PBEsol predicts that NaInSnF6 [P312] (-0.5% biaxial strain in the (0001) plane) has a volume of 18.0 Å³/atom.
PBEsol predicts that rhombohedral RbKBr2 [#166] has a calculated smallest direct gap of 4.252 eV.
r²SCAN gives AgRb2VO4 [I-42m] (at 2.5 GPa) a lowest optical phonon at the zone centre (negative if imaginary) of -93.29 cm⁻¹, a mean electronic relative permittivity of 3.209, a long-wavelength refractive index (mean over directions) of 1.792 and a birefringence (extraordinary less ordinary index) of 0.150.
r2SCAN0 gives monoclinic MgAgGaS3 [#8] a volume of 21.8 Å³/atom.
r²SCAN gives rhombohedral In3AlP4 [#160] (sheared by +2.25% between the [11-20] and [0001] axes) a lowest optical phonon at the zone centre (negative if imaginary) of 46.41 cm⁻¹.
PET-OMat-S (machine-learned potential) gives cubic Cu3Ti [#225] (remark: without LO-TO splitting) a highest zone-center phonon frequency of 264 cm-1.
r2SCAN+SOC predicts that trigonal CsPbTlCl6 [#149] has a volume of 38.1 Å³/atom.
r2SCAN+rVV10 gives Fe2Pd2Al [R-3m] a net magnetic moment of 1.24 μB/atom.
MS-PBEl predicts that tetragonal In3Ir2Ag [#123] has a density of states within about 0.2 eV of the Fermi level of 0.343 states/eV per atom.
PBE0 predicts that tetradymite-type Bi2Te2Se [R-3m] (+1.5% uniaxial strain along [1-100]) has a calculated band gap of 1.11 eV. Measurements on Bi2Te2Se (R-3m) find a band gap of 0.3 eV (n-type).
PBEsol predicts that rhombohedral CsRb2WO3F3 [#146] has an elastic constant C44 of 16.96 GPa, a highest zone-centre vibration of the computed cell of 897.9 cm⁻¹, an energy of mixing from Rb3WO3F3 and Cs3WO3F3 in the R3 structure of -7.420 meV/atom, a Poisson's ratio (Hill average) of 0.322, a longitudinal speed of sound in a polycrystal of 3.203 km/s and a transverse speed of sound in a polycrystal of 1.641 km/s.
PET-OMat-S (machine-learned potential) predicts that orthorhombic InAlGa2P2Bi2 [#38] has a transverse speed of sound in a polycrystal of 2.083 km/s and an elastic Debye temperature of 227.2 K.
r²SCAN predicts that tetragonal Ga2SiTe [#122] (-2% [001] uniaxial strain) (remark: doubtful) has a mean electronic relative permittivity of 12.27 and a long-wavelength refractive index (mean over directions) of 3.503.
MACE-MPA-0 (machine-learned potential) predicts that triclinic Cs2Hg3Ti2S8 [#2] has a formation energy of -0.86 eV/atom.
PBEsol predicts that orthorhombic Sr3Fe2O5 [#71] (remark: doubtful) has a formation energy of -2.18 eV/atom.
MN15-L gives alpha-B a calculated band gap of 1.60 eV. In the lab, B (phase not stated) shows a band gap of 1.6 eV (298 K, indirect).
TPSSh gives MgCdF4 [I41md] (remark: doubtful: it includes the strain energy of another functional's geometry) an energy of mixing from MgF2 and CdF2 in the P42/mnm structure of 30.60 meV/atom.
r²SCAN gives rhombohedral BaPdAgIn [#160] a resistivity from phonons at 300 K (in the basal plane) of 15.18 μΩ cm, a resistivity from phonons at 300 K (along c) of 89.63 μΩ cm, an electron-phonon coupling constant λ of 0.423 and an electrons' mean free path at 300 K of 7.488 nm.
PBEsol predicts that cubic Sr8RuRh3 [#221] has a formation energy of 0.10 eV/atom.
LDA gives trigonal CaZrP2O8 [#164] (remark: doubtful) a hole mass (harmonic mean over directions) of 2.866 m_e.
HSE06 gives orthorhombic Pb2AlTaO6 [#25] a calculated band gap of 2.51 eV.
HSE06 gives tetragonal K2CaMgP2 [#115] a formation energy of -0.77 eV/atom.
PBEsol gives tetragonal W2SO5 [#99] (remark: doubtful: it relaxed to a cell whose proportions differ from the given one's by over 8%) a volume of 17.8 Å³/atom.
r²SCAN gives Fe4Al3GaGe4 [I4mm] a lowest optical phonon at the zone centre (negative if imaginary) of 124.8 cm⁻¹.
HSE06 predicts that monoclinic Ba2Mg4Se5S [#5] has a calculated band gap of 2.48 eV.
PBEsol predicts that monoclinic Sr3Zn2P4 [#12] has a bulk modulus of 59 GPa.
HISS gives orthorhombic Sc2Co4BCSi2 [#38] a bulk modulus of 220 GPa.
PBEsol predicts that rhombohedral SrCrF6 [#148] (remark: doubtful: it relaxed to a cell whose proportions differ from the given one's by over 8%; without LO-TO splitting) has a highest zone-center phonon frequency of 623 cm-1.
HSE06+D3(BJ) gives 1T-HfTe2 [#164] (pressure: 1 GPa) a volume of 27.3 Å³/atom.
r²SCAN gives tetragonal HfVNi2Ge4 [#99] (remark: doubtful: the cells may be in different spin or electronic states, so their differences needn't come from the stated change) a density of states within about 0.2 eV of the Fermi level of 0.444 states/eV per atom.
PBEsol predicts that trigonal In2Ga2As3Sb [#156] (pressure: 2 GPa) has a volume of 26.0 Å³/atom.
PBEsol gives zinc-blende ZnS (-2% biaxial strain parallel to (110)) an energy relative to the unstrained cell of 8.073 meV/atom and a mean in-plane stress, positive in tension of -2.997 GPa.